Calculated properties

| Compound | Symmetry | Case | Theory | Remark | Result |
|---|---|---|---|---|---|
| borophosphosilicate glass with three B and two P to 14 Si (modelled as Si28B6P4O75) | - | reaction Si-O + HCl → Si-Cl + H-O of one molecule with one Si-O bond, at one 1.6 Å bond picked as typical, with the attacked Si bonded to 4 O, and the leaving O to 2 Si at an angle of 138° to the bond | PBE0-D3(BJ) on r2SCAN+rVV10 geometries | the glass is a bond-switching model | theoretical gap of the cell at Γ (before the molecule comes) 7.63 eV; theoretical gap of the cell at Γ (with the molecule beside it, before it reacts) 7.63 eV |
| 4H-SiC | P63mc | As on Si's site next to Be on Si's site, 4H polytype, charge 0, spin 1/2, on the hexagonal site of Si and the quasi-cubic site of Si, about C1 symmetry, nucleus: C with 3 Si at 1.86 Å, with the most spin | PBEsol on HSE06 geometries | - | isotropic ¹³C hyperfine coupling a 45.6 MHz; axial ¹³C hyperfine coupling b (A∥ = a + 2b) 38.9 MHz; net spin on the atom (in its Voronoi cell) 0.425 electrons |
| monoclinic hafnia | - | silicon-zirconium pair (Si(Hf)–Zr(Hf)), charge -1, spin 1/2, about C1 symmetry, nucleus: O with 1 Si at 1.70 Å, 1 Hf at 2.12 Å and 1 Zr at 2.14 Å, 1.7 Å from the atom with the most spin | HSE06 | - | net p spin on the atom (in its PAW sphere) 0.033 electrons |
| hexagonal VN (vanadium mononitride) | No. 187 | zinc at the nitrogen position (Zn(N)), rich limits from the elemental reference phases or the onset of spontaneous vacancy formation, neglecting secondary compound phases | r2SCAN | not checked against measurements; a structure wasn't relaxed in its final electronic state | solution energy (V-rich, Zn from bulk Zn) 6.67 eV; solution energy (N-rich, Zn from bulk Zn) 9.38 eV |
| amorphous InGaZnO4 with 6.9 OH per nm² | - | band of the W-F stretch of F bonded to W (one mode per cell) at the reacting site after the step O-WF5* + H2O → O-WF4(OH)* + HF (earlier: WF6 binds at O-H and loses F as HF), 1.2 nm² cell | PBEsol | one small patch, and a learned potential made the glass; the product may have lower forms | mean length of the stretching bonds 1.913 Å |
| amorphous InGaO_x (In/Ga = 2/1) | - | Ga atom (bonded to 4 O at 1.79 to 1.92 Å), quenched sample no. 5, free of defects | r2SCAN | such values missed their lab check; a learned potential made the glass | quadrupole coupling C_Q of ⁷¹Ga -15.1 MHz; field-gradient asymmetry η 0.85 |
| non-crystalline Hf₀.₅Zr₀.₅O₂ layer over a non-crystalline SiO₂ underlayer | - | Zr atom (bonded to 6 O at 1.96 to 2.52 Å; 1.8 Å from the defect's centre; 2.3 Å into the amorphous Hf0.5Zr0.5O2 from the interface) at an O vacancy (charge +2; 2.7 Å into the amorphous Hf0.5Zr0.5O2 from the interface) in a stack | HSE06 | one small model of the interface; includes a wider rearrangement of the stack; atoms move off their sites | intrinsic-atomic-orbital (IAO) charge of Zr (ground state) 1.62 e |
| 4-atom zinc nucleus on the clean RuO₂(110) surface | - | lowest-lying isomer found, unreacted with the support | r2SCAN+rVV10 | this method missed its lab check; the slab's magnetism may be an artefact | binding energy per atom against isolated adatoms (positive if bound) 0.62 eV; energy to detach one atom as an isolated adatom 0.91 eV; energy per atom relative to the bulk metal -0.21 eV; binding energy per atom against free atoms (positive if bound) 1.89 eV; energy to split into adsorbed clusters of 2 and 2 atoms -0.02 eV |
| amorphous In-Ga oxide (In:Ga = 1:5) | - | O atom (bonded to 1 In and 2 Ga; 3.19 Å from the defect) at an O vacancy holding one H (charge -1; as H on metal; the missing O was bonded to 1 In and 2 Ga; nearest metals Ga at 1.6 Å, In at 1.7 Å, Ga at 2.2 Å, Ga at 3.3 Å and In at 3.4 Å) | r2SCAN | such values missed their lab check; a learned potential made the glass; metals trap two of the electrons, and in HSE06 such forms are almost never as stable as charge +1; includes a lasting rearrangement of the glass; the sign means little, as η is near 1 | quadrupole coupling C_Q of ¹⁷O -5.82 MHz; field-gradient asymmetry η 0.98 |
| substitutional La on the Hf site in the TiN(001)/m-HfO₂(010)/TiN(001) MIM stack, O-rich by 3.7 per nm² | - | interface 1, m-HfO₂ side, 8.4 Å from the electrode's surface plane, site bonded to 7 O, 9.4×10¹³ /cm² | HSE06 | one site in one model | charge state at the electrode's Fermi level -1 e; number of Bader electrons that the electrode gains from the defect -0.41; length of the La atom's shortest bond, to O 2.240 Å; Bader charge of the La atom 2.18 e |
| SiH2CH3 adsorbed on Si-terminated PtSi(011) (axes b < a < c) precovered with 3.8 CH2CHCH2 per nm² | - | surface cell area 1.58 nm² | rev-vdW-DF2 | - | shortest bond from adsorbate Si to surface Si 2.37 Å; C-H bond length within the adsorbate 1.10 Å; C-Si bond length within the adsorbate 1.89 Å; Si-H bond length within the adsorbate 1.50 Å |
| beta-silicon nitride | No. 176 | magnesium-silicon pair (Mg(Si)–Si(N)), N site with 3 Si ligands, mean bond length 1.73 Å, net spin moment 1 μB when the charge is 0 and 0 μB when it is -1, metastable geometry at charge 0 | DD-r2SCAN | it has rearranged away from the named sites; such barriers missed their lab check, and real ones can be far lower | classical capture barrier from the configuration-coordinate curves (electron capture at charge 0) 1.17 eV; Marcus capture barrier (electron capture at charge 0) 0.73 eV; Marcus capture barrier (hole capture at charge -1) 2.10 eV |
| the third transition state in the aqueous cleavage of the Si-O bond of Si(OSiH3)2(OH)-OSiH3 (a cluster model of SiO2) by HF with HCl | - | 3 further explicit waters, etchant at 1 mol/L, its parts already together, associative path; at this point: H transfer | B3LYP-D4/C-PCM | - | magnitude of the imaginary frequency 522 cm-1 |
| cubic Al₈As₇Sb | No. 216 | tungsten at the aluminum position (W(Al)), ordered alloy, 16e site, 3 As + 1 Sb neighbours at a mean 2.49 Å | DD-RSH-CAM | - | distance from the W atom to its nearest neighbour, As (charge +1) 2.47 Å; displacement of the W atom from the lattice site (charge +1) 0.09 Å; distance from the W atom to its nearest neighbour, As (charge 0) 2.49 Å; displacement of the W atom from the lattice site (charge 0) 0.20 Å; distance from the W atom to its nearest neighbour, As (charge -1) 2.51 Å; displacement of the W atom from the lattice site (charge -1) 0.41 Å |
| elementary step HI_ad → H_ad + I_ad on the Mo(110) surface in the presence of 2.7 coadsorbed CH₂CHCH₂ per nm² | - | surface cell area 1.12 nm² | rev-vdW-DF2 | this method missed its lab check on clean surfaces' barriers | activation barrier from the adsorbed reactant 0.32 eV; reverse activation barrier from the separately adsorbed products 2.76 eV |
| elementary step SiCl₃N(CH₃)₂* → SiCl₂N(CH₃)₂* + Cl* on the TiSi(210) surface | - | - | non-spin-polarized r2SCAN+rVV10//rev-vdW-DF2 | the same calculation in rev-vdW-DF2 missed its lab check; these minima needn't be the lowest | forward barrier from the local minimum just before the transition state 0.239 eV; reverse barrier from the local minimum just after the transition state 1.291 eV |
| In-Ga-Zn oxide (amorphous, 1:2:1 metal atomic ratio) | - | O atom (neighbours Ga at 1.81 Å (which has 4 O), Ga at 1.85 Å (4 O), Zn at 1.98 Å (4 O)), lower-energy rearrangement of defect-free quenched sample 5, with a broadening of 1 eV, photon energies calibrated to the peak measured for ZnO | r2SCAN with a full core hole | not checked against measurements; a learned potential made the glass | peak cross-section of the O K-edge absorption (1st of 3 peaks) 1.19 Mb; peak cross-section of the O K-edge absorption (2nd of 3 peaks) 0.92 Mb; peak cross-section of the O K-edge absorption (3rd of 3 peaks) 0.45 Mb |
| interstitial H near the Si(111)/Si₃N₄ interface | - | depth 0.6 Å in amorphous Si₃N₄ measured from interface 1, 1 N bonds in the +1 charge state, 1 Si bonds in the -1 charge state, EF at VBM(Si), chemical potential from isolated H₂ | HSE06 | one site in one model; not checked against measurements | formation energy (charge +1) -0.42 eV; formation energy (charge -1) 1.82 eV |
| reaction Ni(tmeda)Cl2(g) + 6 [AlH(CH3)2]2(g) → NiAl3(s) + 7 Al(CH3)3(g) + 2 Al(CH3)2Cl(g) + CH3N(CH3)CH2CH2NCH2(g) + 13/2 H2(g) | - | tmeda: tetramethylethylenediamine | CCSD(T) with measured sublimation enthalpies and rev-vdW-DF2's formation energy of the solid | - | reaction enthalpy at 298 K 2.03 eV |
| a shorted capacitor of wurtzite Zn0.67Mg0.33O (0001) between Hf-ended HfN(111) electrodes | - | 8 cation planes thick, ordered alloy with zigzag chains of the rarer cation, rock-salt HfN strained to fit the film, single domain | r2SCAN+rVV10 | not checked against measurements; an interface reacted | out-of-plane strain in the film's middle (relative to the bulk at the same in-plane lattice) -0.5 % |
| amorphous GaZnO_x (Ga/Zn = 2/1) | - | O atom (neighbours Ga at 1.84 Å (which has 4 O), Ga at 1.86 Å (4 O), Zn at 1.96 Å (4 O)), melt-quench model no. 5, without defects, 1 eV smearing, energy calibration from the experimental ZnO peak position | r2SCAN with a full core hole | such values missed their lab check; a learned potential made the glass | onset of the O K-edge absorption (where the cross-section reaches 0.25 Mb) 532.79 eV; centroid of the O K-edge absorption (over 528 to 548 eV) 538.70 eV; peak energy of the O K-edge absorption (1st of 2 peaks) 535.1 eV; peak energy of the O K-edge absorption (2nd of 2 peaks) 537.4 eV |
| In-Ga-Zn oxide (amorphous, 3:1:1 metal atomic ratio) | - | O atom (bonded to 4 In; 3.92 Å from the defect) at an O vacancy holding two H (charge +2; as one H on metal and a hydroxyl; the missing O was bonded to 2 In and 1 Ga; nearest metals Ga at 1.7 Å, In at 2.3 Å, In at 2.9 Å, In at 3.3 Å and Zn at 3.4 Å) | r2SCAN | not checked against measurements; a learned potential made the glass; includes a lasting rearrangement of the glass; without the cell's charged background, about 0.2 eV higher per unit of positive charge; with the core hole its sign may differ | initial-state O 1s binding-energy shift (relative to its element's mean in the defect-free film) 0.35 eV; initial-state O 1s binding-energy shift (relative to the same atom without the defect) 0.22 eV |
| gaseous GaCl2(OSiMe3) | - | name: dichloro(trimethylsiloxo)gallium | G0W0@ωB97X-D3(BJ)//ωB97X-D3(BJ) | not checked against measurements | binding energy of occupied level 2 (counted from the highest, with levels of like energy grouped) 12.1 eV; binding energy of occupied level 3 (counted from the highest, with levels of like energy grouped) 12.3 eV; binding energy of occupied level 4 (counted from the highest, with levels of like energy grouped) 12.4 eV; binding energy of occupied level 5 (counted from the highest, with levels of like energy grouped) 12.9 eV; binding energy of occupied level 6 (counted from the highest, with levels of like energy grouped) 13.5 eV; binding energy of occupied level 7 (counted from the highest, with levels of like energy grouped) 13.6 eV |
| Ta₃₆Si₅₄C₁₀ with an amorphous structure | - | quenched from the melt | r2SCAN on PBEsol geometries | some light atoms bonded to each other; a learned potential made the glass | density of states at the Fermi level 0.38 states/(eV atom) |